DFT results

| crystal | space group | functional | electronic DOS at the Fermi energy [per eV per atom] |
|---|---|---|---|
| La2AuGa2 | C2/m | r2SCAN | 0.69 |
| PtIn | C2/m | r2SCAN | 0.33 |
| La2YSnN | P4/mmm | r2SCAN+rVV10 | 0.67 |
| ScHfZr4Si4 | P4/m | r2SCAN | 0.61 |
| V6MnAl | Amm2 | r2SCAN | 0.98 |
| Dy2Tl | Pmmn | r2SCAN | 0.46 |
| BaSrIn4 | Imm2 | r2SCAN | 0.20 |
| Pd4Cu2Au5 | C2/m | r2SCAN | 0.41 |
| SrMnTa2N4 | Cmcm | r2SCAN | 0.057 |
| Mg2MnRh9 | P4/mmm | r2SCAN | 0.99 |
| Mn2Si | P63/mmc | r2SCAN | 0.34 |
| Ca6RhAg5 | Cmmm | r2SCAN | 0.58 |
| Mg2NiSi | P63/mmc | r2SCAN | 0.36 |
| Heusler Ni2VAl | - | r2SCAN | 0.76 |
| Ca3PtAg2 | Cmmm | r2SCAN | 0.59 |
| La2Pt3Si | Pmm2 | r2SCAN | 0.53 |